Calculated properties

Al₂GaScN₄ [P-42m], +0.8% biaxial strain in the (001) plane; PET-MAD-S 1.6 (machine-learned potential); strain-induced change in total energy 1.022 meV/atom; ⟨σ_∥⟩ (tension positive) 1.738 GPa
Cd₁₃Fe [C2/m], +3% uniaxial strain along [010]; PBEsol (remark: doubtful); strain-induced change in total energy 0.954 meV/atom
NiCo₃Si₄ [P2₁], +3% biaxial strain in the (100) plane; PET-OMat-S (machine-learned potential); strain-induced change in total energy 20.44 meV/atom; ⟨σ_∥⟩ (tension positive) 9.483 GPa
In₂GeSiO₇ [Cm], +4.5% shear strain between [100] and [010]; SevenNet-l3i5 (machine-learned potential); strain-induced change in total energy 3.670 meV/atom; τ 2.020 GPa
ordered Ni₂Ge₀.₂₅Si₀.₇₅ [Pm], -3.6% uniaxial strain along [001]; PET-OMAD-S (machine-learned potential); strain-induced change in total energy 11.01 meV/atom; axial stress under uniaxial loading (tensile positive) -9.097 GPa
SnNiCu₂ [Pm], +1% uniaxial strain along [100], other dimensions held; MACE-MPA-0 (machine-learned potential); strain-induced change in total energy 0.754 meV/atom; axial stress under uniaxial loading (tensile positive) 1.715 GPa
Cd₂Zn₃MgO₆ [Cm], +2% biaxial strain in the (100) plane; SevenNet-l3i5 (machine-learned potential); strain-induced change in total energy 4.614 meV/atom; ⟨σ_∥⟩ (tension positive) 2.685 GPa
ZrSSe, atomically thin sheet, -1.6% biaxial strain in its plane; PET-MAD-S 1.6+D3(BJ) (machine-learned potential); strain-induced change in total energy 5.828 meV/atom; average in-plane stress (tensile positive) -1.482 N/m
cubic CsPbBr3 [Pm-3m], -1% biaxial strain in the (111) plane; SCAN; strain-induced change in total energy 0.596 meV/atom; ⟨σ_∥⟩ (tension positive) -0.208 GPa
Mg₄TeO₇ [F-43m], -3.6% biaxial strain in the (001) plane, other dimensions held; PBEsol; strain-induced change in total energy 30.64 meV/atom; ⟨σ_∥⟩ (tension positive) -10.74 GPa
NiAg [R-3m], +3% biaxial strain in the (11-20) plane, other dimensions held; r²SCAN (remark: doubtful: it includes the strain energy of another functional's geometry); strain-induced change in total energy 44.84 meV/atom
CdYCsSe₃ [Cmcm], -1% biaxial strain in the (010) plane; PET-OMAD-S (machine-learned potential); strain-induced change in total energy 1.357 meV/atom; ⟨σ_∥⟩ (tension positive) -0.724 GPa